Calculated properties

formula & case & method & remark & result \\
\hline
m-zirconium(IV) oxide & Cl_O defect, charge +3, on the O site with 3 Zr at 2.05 to 2.16 Å, atom: Zr with 6 O at 2.00 to 2.30 Å and 1 Cl at 2.50 Å, 2.4 Å from the defect & PBEsol ΔSCF on r²SCAN geometries & such values missed their lab check, which had only other elements; metastable, as the same atoms form a lower defect & Zr 3d core-level shift relative to the perfect crystal 0.68 eV \\
(101) surface of α-cristobalite SiO2 with 4.9 Q³ silanols per nm² & reaction O-NbF4* + H2O → O-NbF3(OH)* + HF (co-reactant's ligand exchange; following O-H* + NbF5 → O-NbF4* + HF; the grafted Nb is bonded to one O and one OH of the surface), 1.63 nm² cell & r²SCAN+rVV10 & - & E_HOMO − E_vac of the slab before the reaction step -8.38 eV; slab LUMO energy relative to vacuum before the reaction step -4.26 eV; μz(TS) − μz(initial surface) per cell with z pointing out of the surface -0.09 e Å \\
gaseous Ga(allyl)2 & name: bis(allyl)gallium & binary-encounter-Bethe (BEB) theory on G0W0 levels//ωB97X-D3(BJ) & not checked against measurements & total electron-impact ionization cross section Q_ion(50 eV) 19.3 Å²; total electron-impact ionization cross section Q_ion(70 eV) 20.1 Å²; total electron-impact ionization cross section Q_ion(100 eV) 19.3 Å²; total electron-impact ionization cross section Q_ion(200 eV) 15.3 Å²; total electron-impact ionization cross section Q_ion(500 eV) 9.10 Å²; total electron-impact ionization cross section Q_ion(1000 eV) 5.60 Å² \\
CHC* dissociation to C2* and H* on Mo/Si-terminated t-MoSi2(110) & - & r²SCAN+rVV10//rev-vdW-DF2 & not checked against measurements & ΔEr (each adsorbed species calculated separately) 0.22 eV \\
Al0.75Sc0.25N with 6.25% cation-site Hf doping compensated by 2.08% cation-site vacancies in the layered-hexagonal (h-BN-type) phase, layers held planar & clamped to the wurtzite phase's (0001) plane at +2% biaxial strain, one quasi-random Al32Sc12Hf3N48 cell & DFT-PBEsol & not checked against measurements & a 3.348 Å; c lattice parameter 4.383 Å \\
zinc-blende indium monophosphide & Sn_In-H_i complex, charge 0, C3v symmetry, local vibrational mode: the highest of 4, mainly a stretch of P-H & RPBE at r²SCAN's lattice & - & harmonic wavenumber for a supercell of 64 lattice sites with single-k-point sampling 2110 cm-1 \\
wurtzite aluminium nitride & O_N defect, net spin 1 μB at charge 0 and 0 μB at charge -1 & DFT (r2SCAN) & one charge is never the lowest (negative U); one vibration describes it poorly; from an extrapolated curve; such values missed their lab check & electron–phonon coupling strength (Huang–Rhys factor) in charge state -1, from the geometry of charge state 0 30 \\
bare tetragonal SrTiO3(001), TiO2-ended & ordered monolayer of the carboxylic acid C9H18O2 (R-COOH → RCOO* + H*, R = octyl, H* on a surface anion), 4.95 molecules per nm², 3 per cell & rev-vdW-DF2 & this kind of calculation missed its lab check; such tilts were far too large & average chain tilt angle with respect to the surface normal 34 degrees \\